triclinic Ag3Zn4Al4 (100) (P-1) (4.7 Å thick) was studied in GGA-PBEsol, where its density of states within about 0.2 eV of the Fermi energy equals 0.373 states/eV per atom.
In2MnTeO8 (Cmmm) was studied in GAM, where its max. atomic spin moment ms equals 3.074 μ_B.